First-principles data

Calculations on Pb2TbUS6 (R3, no. 146) with r2SCAN+rVV10 yield a CBM effective mass of 6.20 m₀.
Calculations on Ba4InSbO8 (Cmmm, no. 65) with r2SCAN yield a CBM effective mass of 0.43 m₀.
With r2SCAN+rVV10, we obtain for KPdCl3 (C2/m, no. 12) a CBM effective mass of 2.00 m₀.
Calculations on Sr4SeS3 (C2/m) with r2SCAN+rVV10 yield a CBM effective mass of 0.41 m₀.
Calculations on Sn2H3CPO3Cl2 (P-1, no. 2) with r2SCAN+rVV10 yield a CBM effective mass of 1.20 m₀.
With r2SCAN, we obtain for Fr2AmO3 (Cmc21) a CBM effective mass of 9.00 m₀.
With r2SCAN+rVV10, we obtain for Cs2Hg3I8·H2O (Cm, no. 8) a CBM effective mass of 0.35 m₀.
Calculations on Ca2OsIO6 (C2/m) with r2SCAN yield a CBM effective mass of 1.50 m₀.
Calculations on Fe2AlO2(BO3) (Pbam, no. 55) with r2SCAN+U yield a CBM effective mass of 1.60 m₀.
With r2SCAN, we obtain for CsSc(HPO4)2 (P2_1/c, no. 14) a CBM effective mass of 27.00 m₀.
Calculations on AgB2O4 (I-42d, no. 122) with r2SCAN yield a CBM effective mass of 12.00 m₀.
Calculations on RbGeI3 (Pnma, no. 62) with r2SCAN+rVV10 yield a CBM effective mass of 0.51 m₀.
Calculations on Rb3Np2PuSe6 (C2/m, no. 12) with r2SCAN+rVV10 yield a CBM effective mass of 12.00 m₀.
Calculations on Sr2AlSbSe5 (Cmc21) with r2SCAN+rVV10 yield a CBM effective mass of 0.54 m₀.
Calculations on RhMoO4 (I41md) with r2SCAN+U yield a CBM effective mass of 1.70 m₀.
Calculations on KBa3TaO6 (R-3c, no. 167) with r2SCAN yield a CBM effective mass of 1.30 m₀.
With r2SCAN, we obtain for Ca2LaTaO6 (R-3, no. 148) a CBM effective mass of 0.86 m₀.
Calculations on SnTe2 (Ibam, no. 72) with r2SCAN+rVV10 yield a CBM effective mass of 0.31 m₀.
With r2SCAN, we obtain for CaNb2N4 (Cmcm, no. 63) a CBM effective mass of 0.62 m₀.
With r2SCAN+U, we obtain for Ni2CrV3(PO4)6 (P1, no. 1) a CBM effective mass of 21.00 m₀.
Calculations on NdAsO4 (I4_1/a, no. 88) with r2SCAN yield a CBM effective mass of 0.74 m₀.
Calculations on E-type Ho2Si2O7 (Pnma, no. 62) with r2SCAN yield a CBM effective mass of 0.46 m₀.
With r2SCAN, we obtain for Li4ScPu3Se8 (R-3m) a CBM effective mass of 6.90 m₀.
With r2SCAN+rVV10, we obtain for GeBrCl (P-1) a CBM effective mass of 0.87 m₀.
Calculations on CsNpSbO6 (Imma) with r2SCAN yield a CBM effective mass of 1.00 m₀.
With r2SCAN, we obtain for CsSbO2 (C2/c, no. 15) a CBM effective mass of 1.10 m₀.
Calculations on Rb3Pb2PaO6 (P-3m1) with r2SCAN yield a CBM effective mass of 1.80 m₀.
Calculations on Fe2O(PO4) (C2/c, no. 15) with r2SCAN+U yield a CBM effective mass of 1.30 m₀.
Calculations on K2MgCl3F (Immm, no. 71) with r2SCAN yield a CBM effective mass of 0.44 m₀.
With r2SCAN, we obtain for MgCN2 (Pnma, no. 62) a CBM effective mass of 0.92 m₀.
Calculations on K2BC3N3 (Fdd2, no. 43) with r2SCAN yield a CBM effective mass of 5.20 m₀.
Calculations on TlCdI3 (Pnma) with r2SCAN+rVV10 yield a CBM effective mass of 0.57 m₀.